Simulation summary

[r2SCAN+rVV10] Cs2KAg3C6 (C2/m, no. 12) (remark: doubtful: it includes the strain energy of another functional's geometry): formation energy referenced to the P4/mmm phases of CsAgC2 and KAgC2 = 11.44 meV/atom